Simulation summary

elementary step cyclo[C(CH)CCCCHCH]* + O* -> cyclo[C(C)CCCCHCH]* + OH* on the Ru(10-15) surface
functional: optB88-vdW//rev-vdW-DF2
remark: not checked against measurements
reaction energy for separately adsorbed reactants and products: 0.44 eV